According to DFT (PBEsol), MnFe3B4 (Pmm2) has a unit-cell parameter a of 2.867 angstrom, a unit-cell parameter b of 2.940 angstrom, a lattice constant c of 7.438 angstrom, a density ρ of 7.039 g/cm³ and an average nearest-neighbor distance of 1.963 angstrom.
According to SevenNet-l3i5 (machine-learned potential), Ni3Ag (Pmm2) (remark: without LO-TO splitting) has an ω_max(Γ) of 255 cm^-1.